Simulation summary

HSE06 gives the (100) surface plane of BaPdGeSi2 (I4mm) (film thickness 8.8 Å) a calculated electronic band gap of 0.00 eV.
PBEsol predicts that a Ga_Zn center (site 1 of 2) in zinc telluride (Pmmn) (1/12 substitution) has a substitutional energy of 0.93 eV.